Computed values

[LDA on r²SCAN+rVV10 geometries] yttrium replacing hafnium paired with a vacancy of oxygen at the 180-degree domain wall on (110) in polar orthorhombic (Pca21) HfO2, with the tetragonal pattern reversed and the polar layers in register, charge +1, defect at (0, 0, 0) and (0.25, -0.25, 0.25) of the non-polar parent's cell, 3-fold O site, one defect per 73 Å² of wall (remark: not checked against measurements; uncorrected for its images' field, which can attract the wall): binding energy between defect and domain wall, Eb > 0 for attraction = 1.000 eV, unsigned energy difference of the defect between the two domains = 0.000 eV
[HSE06 (relaxed in HSE06)] substitutional nitrogen impurity (N_O) in low-density (5.24 g cm⁻³) amorphous InGaZnO4, on a host O site, original nearest neighbours Ga (1.84 Å), Ga (1.84 Å) and Zn (2.04 Å) (remark: a learned potential made the glass; not checked against measurements, and a related check on crystals missed; one site in one model): effective Hubbard correlation energy U of the defect = 0.56 eV
[ωB97M-V//r²SCAN+rVV10] alpha-cristobalite SiO2(101) with 4.9 surface NH2 sites/nm², reaction N-H* + SiMe3(NMe2) → N-SiMe3* + HNMe2 (SiMe3(NMe2) = (dimethylamino)trimethylsilane), cell footprint 1.63 nm² (remark: r2SCAN+rVV10 missed its lab check on barriers; the slab has a lower form; the surface is metastable, as it has a lower form): ETS − EIS, with the adsorbed state as initial state (IS) = 1.37 eV, ETS relative to the separated reactants = 0.69 eV
[r²SCAN ΔSCF on r²SCAN+rVV10 geometries] gaseous tetrakis(ethylmethylamido)tin (Sn(NEtMe)4), N atom (bonded to 2 C and Sn; one of 4 alike), isolated molecule: N 1s BE (vs. E_vac, one-point calibration to experiment) = 403.12 eV, N 1s XPS peak shift in binding energy, referenced to N with 3 bonded H neighbours in NH3 vapour = -2.40 eV, initial-state contribution to the N 1s core-level shift relative to N bonded to 3 H in gas-phase NH3 = -0.01 eV, final-state relaxation contribution to the N 1s chemical shift from nitrogen bonded to 3 hydrogen atoms in the free NH3 molecule = -2.39 eV
[TASK on r²SCAN geometries] Si3Ge (P-4m2) with Bi on 2.08% of the Si sites (7.5×10²⁰ cm⁻³), ordered alloy, periodic array of neutral dopants, site beside 2 Si and 2 Ge, at the undoped r2SCAN lattice, site symmetry mm2, no spin-orbit coupling (remark: not checked against measurements; another form is close in energy, and other methods may prefer it): cell volume times rms matrix element of the dopant potential between conduction states separated by 0.57 Å⁻¹ and lying 0.21 eV from the band edge = 66 eV Å³
[DFT (r2SCAN)] interstitial H2 molecule in a-InGaZnO of composition In:Ga:Zn = 2:2:1, n-type limit with EF at the CBM, vs. H2 gas (remark: a learned potential made the glass; not checked against measurements): standard deviation of the formation energy across sites next to voids where H2 remains intact (q = 0) = 0.12 eV
[rev-vdW-DF2] reaction Ru(acac)2(CO)* → Ru(acac)(CO)* + acac* on Ru(10-15), acac: acetylacetonate (remark: this method puts whole depositions too far uphill): ΔE_rxn (species adsorbed separately) = -0.91 eV
[scalar-relativistic r²SCAN] an isolated pair of neutral Ga and Pt atoms, lowest electronic state found, classical scattering by the repulsive part of the potential, by centre-of-mass energy (remark: not checked against measurements): momentum-transfer cross section at 100 eV = 4.58 Å², momentum-transfer cross section at 300 eV = 2.99 Å², momentum-transfer cross section at 1000 eV = 1.70 Å², momentum-transfer cross section at 3000 eV = 0.953 Å²